{"formula": "monoclinic ZrO2", "sg": "P21/c", "case": "F on O's site next to Y on Zr's site, charge +1, spin 1/2, on the O site with 3 Zr at a mean 2.09 Å, about C1 symmetry, nucleus: Zr with 7 O at 2.05 to 2.28 Å, 2.18 Å from the atom with the most spin", "xc": "r2SCAN on HSE06 geometries", "remark": "the isotropic part lacks core polarization; in a test radical the isotropic part was over 25% off the all-electron value", "anisotropic component (A∥ − A_iso)/2 of the ⁹¹Zr hyperfine tensor [MHz]": 0.53}